DFT results

[TASK] SrSiH6 in R-3m, #166: computed band gap = 3.72 eV
[BEEF-vdW] TaV5Rh2 in P-4m2, #115: density of states within about 0.4 eV of the Fermi level = 1.039 states/eV per atom
[PET-MAD-S 1.6 (machine-learned potential)] BaAg4Zn4 in I4/m, #87 (remark: without LO-TO splitting): top optical phonon = 211 cm-1
[mBEEF] Zn2PBr in I-42d (remark: doubtful): hole mass (harmonic mean over directions) = 0.841 m_e
[optPBE-vdW] CoSi4 in P3_121, #152: density of states within about 0.4 eV of the Fermi level = 0.228 states/eV per atom
[r2SCAN+D3(BJ)-ATM] Sr4RuGaO8 in Cmmm, Na substituting for Sr (site 2 of 2), 25% Na (remark: not the ground state): net spin moment of the cell = 2 μB, largest spin moment on one atom = 1.248 μB
[r2SCAN+rVV10] In2GaAlSe6 in C2/c, #15, (010) surface, 8.2 Å film: surface energy = 0.35 J/m2
[SevenNet-l3i5 (machine-learned potential)] AlB5P5As in Pm, neutral P vacancy (site 2 of 5), 24-atom cell, from the pure elements (remark: doubtful: the cell, or its vacuum, may be too small for this result): defect formation energy = 4.40 eV
[BEEF-vdW] Cs2Rh2NiS4, (110) slab, about 8 Å thick (on the ordered crystal's own axes), with Te for the outermost S: net moment = 0.18 μB/atom
[HSE] La2SSe2 in Cmcm, #63: computed band gap = 1.36 eV
[GGA-PBEsol] Sn4Pb3GeSe2Te6 in Pm, #6: energy of mixing from Sn2Ge2SeTe3 and Sn2Pb2SeTe3 in the R3m structure = 8.484 meV/atom
[r²SCAN] full-Heusler ScAu2Al, V(Au)^{0}, 32-atom cell: density of states within about 0.4 eV of the Fermi level = 0.428 states/eV per atom
[GGA-PBEsol] Ru2Co3Ni2 in Cm, #8, (010) surface, 8.9 Å film (remark: doubtful): density of states within about 0.2 eV of the Fermi level = 1.620 states/eV per atom, spin polarisation near the Fermi level = -18.08 %, largest spin moment on one atom = 1.683 μB
[LDA] LaHg2, (11-20) film, about 8 Å thick, with Cu for the outermost Hg: density of states within about 0.2 eV of the Fermi level = 0.918 states/eV per atom
[GGA-PBEsol] Nb5Mo4 in I4/mmm, #139: volume = 16.4 Å³/atom
[r²SCAN] V2In in I4/mmm, #139: volume = 15.9 Å³/atom
[HSEsol] AuPS2 in Pm, #6, two-dimensional crystal, 2 layers: computed band gap = 1.42 eV
[MS0] SrGe2P2 in R-3m, S substituting for P, 1 in 14: density of states within about 0.4 eV of the Fermi level = 0.185 states/eV per atom
[r²SCAN] Ti2Se3 in P21/m, (010) surface, 5.3 Å film: surface energy = 0.70 J/m2
[r²SCAN] D0c Pt3Al, Si(Al), 1 in 8: substitution energy = 0.96 eV
[HSEsol] MgHf5Ir6 in Immm, #71, (001) surface, 6.5 Å film: computed band gap = 0.00 eV
[r²SCAN] Y3Ag8 in C2/m, (100) surface, 9.1 Å film: work function = 3.68 eV
[optB88-vdW] CaCu2Zn3 in P6/mmm, Ta substituting for Ca, 1 in 6: density of states within about 0.4 eV of the Fermi level = 0.427 states/eV per atom
[HSE] Al8P6AsSb in Amm2, #38, Sb(i)^{0}, 32-atom cell, from the pure elements (remark: doubtful: it includes the strain energy of another functional's geometry): defect formation energy = 4.31 eV